{"compound": "surface step HCOOH* + F* → HCOO* + HF* on the (321) face of molybdenum", "method": "harmonic transition-state theory on optB88-vdW//rev-vdW-DF2", "remark": "the same calculation in rev-vdW-DF2 missed its lab check on barriers", "log10 of the forward rate constant in site⁻¹ s⁻¹ at 200 °C and unit coverages": 5.6, "log10 of the forward rate constant in site⁻¹ s⁻¹ at 300 °C and unit coverages": 6.8, "log10 of the forward rate constant in site⁻¹ s⁻¹ at 400 °C and unit coverages": 7.6, "common logarithm of the rate constant of the back reaction in s⁻¹ per site, at 300 °C and unit coverages": 11.5}
{"compound": "splitting of CHCCC* into co-products CHC* and C2* on the (0001) face of ruthenium", "method": "harmonic transition-state theory on r2SCAN+rVV10//rev-vdW-DF2", "remark": "the same calculation in rev-vdW-DF2 missed its lab check on barriers", "log10 of the forward rate coefficient in s⁻¹ at 200 °C": -0.2, "log10 of the forward rate coefficient in s⁻¹ at 300 °C": 2.0, "log10 of the forward rate coefficient in s⁻¹ at 400 °C": 3.6, "common logarithm of the rate constant of the back reaction in s⁻¹ per site, at 300 °C and unit coverages": -0.8}
{"compound": "H-H bond scission in adsorbed H2 to give 2 H* on Rh(211) precovered by 15.0 H nm⁻²", "system": "1.07 nm² cell", "method": "harmonic transition-state theory on r2SCAN+rVV10//rev-vdW-DF2", "remark": "the same calculation in rev-vdW-DF2 missed its lab check on clean surfaces' barriers; a pose with a barely broken bond is lower; an adsorbed state may be short-lived; only a state on top of the layer, and a chemisorbed one may have been missed; it may split as it lands; getting through the layer probably has a higher barrier; the slab's lower magnetic state isn't used", "log10 of the forward rate coefficient in s⁻¹ at 200 °C": 12.9, "log10 of the forward rate coefficient in s⁻¹ at 300 °C": 12.3, "log10 of the forward rate coefficient in s⁻¹ at 400 °C": 11.9}